Simulation summary

Calculations on ZrO2:(Si,Ce) in the polar Pca2₁ phase, on 3.12% and 3.12% of cation sites respectively (stress-free, one quasi-random Zr30SiCeO64 cell, uniform polarization reversal through the tetragonal structure) with HSE06 on r2SCAN+rVV10 geometries yield a calculated bandgap energy (at the transition state) of 4.05 eV.

Calculations on the complex formed by a Ti-on-Hf substitution and a Zr-on-Hf substitution in o-HfO2 in Pca21 (charge +1, spin 1/2, about C1 symmetry, nucleus: Ti with 7 O at 1.88 to 2.27 Å, part of the defect, 2.15 Å from the atom with the most spin) with PBEsol on HSE06 geometries (remark: a lower, rearranged state exists; the electron may be partly the host's own) yield a net unpaired spin inside the atomic Voronoi polyhedron of -0.022 electrons.

Calculations on Ir(cod)Cp adsorbed on Ir(211) (cod: 1,5-cyclooctadiene) with r2SCAN+rVV10//rev-vdW-DF2 (remark: the same calculation in rev-vdW-DF2 missed its lab check on binding energies; an adsorbate's ring lies on the surface, and has nearly left its metal) yield a harmonic Gibbs free energy of adsorption at 10 Pa and 200 °C of -3.10 eV, a harmonic Gibbs free energy of adsorption at 10 Pa and 300 °C of -2.79 eV and a harmonic Gibbs free energy of adsorption at 10 Pa and 400 °C of -2.48 eV.

With G0W0@ωB97X-D3(BJ)//ωB97X-D3(BJ), we obtain for gaseous GeClBr2 (name: dibromochlorogermyl radical) (remark: not checked against measurements) an ionisation energy of occupied level 7, counted from the highest, degenerate levels grouped of 12.2 eV, an ionisation energy of occupied level 8, counted from the highest, degenerate levels grouped of 12.7 eV, an ionisation energy of occupied level 9, counted from the highest, degenerate levels grouped of 13.0 eV, an ionisation energy of occupied level 10, counted from the highest, degenerate levels grouped of 13.4 eV, an ionisation energy of occupied level 11, counted from the highest, degenerate levels grouped of 13.6 eV and an ionisation energy of occupied level 12, counted from the highest, degenerate levels grouped of 13.7 eV.

Calculations on a C atom (bonded to 3 H and C) of intact adsorbed EtSH on hydroxylated wurtzite ZnO(0001) surface with 5.6 OH per nm² in bridge sites (coverage 0.92 per nm²) with PBEsol ΔSCF on r2SCAN+rVV10 geometries (remark: its lab check passed, but had no case like this; the slab has an unscreened polarization field; the slab's own field lowers the top's lines by roughly 0.2 eV against the substrate's; at best metastable, as a reacted form is lower; a bond of the surface opens) yield a C 1s binding energy (referenced to the vacuum level of the adsorbate-free surface, calibrated to one measured line) of 288.86 eV.

Calculations on the O atom (of those within 4 Å) whose 1s level changes most at an O vacancy holding two H (charge 0) in amorphous InGaZnO4 of low density (5.24 g/cm³) with DFT (r2SCAN) (remark: such values missed their lab check; a learned potential made the glass; some sites include a lasting rearrangement of the glass) yield a mean magnitude of the ¹⁷O quadrupolar coupling constant C_Q over 9 sites of 3.50 MHz, a ¹⁷O NMR quadrupolar coupling magnitude abs(C_Q), lowest of 9 sites of 1.13 MHz, an unsigned ¹⁷O QCC (C_Q), max. over 9 sites of 4.94 MHz and a 1σ spread in the magnitude of C_Q(¹⁷O) across 9 sites of 1.36 MHz.

Calculations on Ce-doped m-Hf0.5Zr0.5O2 (P21/c), 6.25 cat% Ce (clamped to the polar phase's (001) plane at +3% biaxial strain, in its own lowest orientation, one quasi-random Hf15Zr15Ce2O64 cell) with DFT-LDA (remark: not checked against measurements) yield an energy relative to the polar o-phase (Pca2_1) film of -97.2 meV per formula unit.

Calculations on the etch step F(g) → F (on its neighbour Si), with none of the surface's bonds parted (the first reaction of F• near the Si-Si dimer bond of (*Si)2(*SiI)SiI) on Si(100)-(2×1) surface with every surface dimer terminated by one I per atom (1.18 nm² cell) with r2SCAN+rVV10 (remark: this method missed its lab check on barriers; a barrierless path may exist; a higher saddle may lie on the way; another bond may react more easily; includes the strain of a crowded layer; its electronic state is in doubt; semilocal DFT tends to lower or remove radicals' barriers; the etchant has already bound at the start; the path was followed in a higher electronic state; the saddle covers only part of the step; the saddle may be that of another motion) yield an Eb,rev of 0.42 eV.